| Compound | Symmetry | Method | Result |
|---|---|---|---|
| HfCu6Ga6 | Immm | r²SCAN | interband part of Im ε(ω) at a photon energy of 3 eV 25; interband part of Im ε(ω) at a photon energy of 5 eV 8.2 |
| monoclinic LaPS4 | No. 11 | HSE06 | calculated lowest direct bandgap 3.13 eV; calculated energy gap including spin-orbit interaction 3.09 eV |
| tetragonal lanthanum palladium selenide (La5PdSe8) | No. 82 | r2SCAN+rVV10 | formation enthalpy -2.05 eV/atom |
| monoclinic Zn3Mn3(AsO4)4 | No. 14 | r2SCAN+U | splitting between the top valence band and the next same-spin band 0.00 eV |